r2SCAN meta-GGA predicts that ordered Fe$_2$Te$_{0.5}$Se$_{2.5}$ (P1) has a max. atomic moment of 3.40 μ_B and a volume magnetization μ$_{0M}$ of 0.00 T.

r²SCAN+rVV10 predicts that KNi3PbS2 (R-3m) (remark: the magnetic order is undecided) has a max. atomic moment of 0.40 μ_B, a volume magnetization μ$_{0M}$ of 0.08 T, an unsigned degree of spin polarisation at E$_F$ of 94 % and an energy of the lowest non-ferromagnetic order relative to the ferromagnetic state of 0.0 meV per magnetic atom.

r²SCAN+rVV10 predicts that SrCaCr$_2$O$_4$ (P4/mmm) has a max. atomic moment of 2.64 μ_B, a volume magnetization μ$_{0M}$ of 0.00 T and an energy of the lowest non-ferromagnetic order relative to the ferromagnetic state of -422 meV per magnetic atom.

r2SCAN meta-GGA gives Mn$_2$Ni$_4$GaGe (R$\bar{3}$m) a max. atomic moment of 3.66 μ_B, a volume magnetization μ$_{0M}$ of 1.09 T, an unsigned degree of spin polarisation at E$_F$ of 34 % and an energy of the lowest non-ferromagnetic order relative to the ferromagnetic state of 86 meV per magnetic atom.